DFT results

Q: What does HSE06 give for the (0 0 1) surface plane of monoclinic FeCa₂N₂ in C2/m, monoclinic (22.5-Å-thick slab) (remark: not the ground state)?
A: The largest single-site spin moment (m_max) is 2.693 μB.

Q: What does PBEsol give for CoVS3 in P21/m?
A: The near-Fermi-level density of states (DOS, window half-width ≈ 0.2 eV) is 0.495 states/eV per atom, the G_Hill is 62.16 GPa, the E_VRH is 154.6 GPa, the isotropic Poisson ratio (VRH) is 0.244, the longitudinal sound velocity vl (polycrystalline) is 6.196 km s⁻¹ and the S-wave velocity of the polycrystalline material is 3.606 km s⁻¹.